When barium metatitanate in C222₁, no. 20 is calculated with mBEEF, the calculated largest energy gap near the Fermi level is 2.580 eV and the calculated E_LUMO − E_HOMO is 2.580 eV. Measurements on BaTiO3 (perovskite) find a band gap of 3.4 eV (thermal gap (electron-hole ionisation enthalpy), extrapolated to 0 K). We ran mBEEF on Fe3Ir in P4/mmm and found that its DOS near EF (about ±0.4 eV) is 0.547 states/eV per atom, its spin polarisation of the electronic states near the Fermi level is -30.10 % and its max. atomic spin moment ms is 2.983 Bohr magnetons.